Calculated properties

[DFT (r2SCAN)] orthorhombic TaRuB(201) surface (Pmma, no. 51): surface energy γ = 3.13 J/m2
[DFT (r2SCAN)] TlCuHfSe3 (Cmcm): net magnetization = 0.00 Bohr magnetons per atom
[HSE06 with spin-orbit coupling] monoclinic AgSbTe (C2/m, no. 12): calculated energy gap = 0.00 eV
[r²SCAN+rVV10] Ag2MoBr6 (P-31c): net magnetization = 0.22 Bohr magnetons per atom
[a search for hops corrected in HSE06 (with a learned potential, which alone relaxed some or all structures)] spinel iron orthogermanate, ion: H, by: interstitial, directions: 1: HSE06 migration barrier of interstitial H along the lowest-energy path = 0.18 eV
[DFT (r2SCAN)] cubic SrRu (Pm-3m, no. 221), spin polarization neglected: ΔHf = 0.94 eV per atom
[r²SCAN+rVV10] infinite-layer CaCuO2: average volume per atom = 11.5 Å3/atom
[DFT (r2SCAN)] hexagonal KSnAs (P63mc, no. 186): ΔHf = -0.50 eV per atom
[DFT (r2SCAN)] monoclinic Ba2Cu2Cd2S5 (C2/m, no. 12): D_calc = 5.27 g/cm^3, energy relative to competing phases = 78 meV/atom, cohesive energy of the solid = 3.79 eV per atom
[DFT (r2SCAN)] ZrOs2 (P63/mmc), (20-21) surface: surface energy γ = 2.92 J/m2
[r²SCAN+rVV10] tetragonal La5SbTe4(110) surface (I4/mmm, no. 139): surface energy γ = 0.61 J/m2
[r²SCAN+rVV10] wurtzite-stannite Cu2MgSiS4: ΔHf = -0.85 eV per atom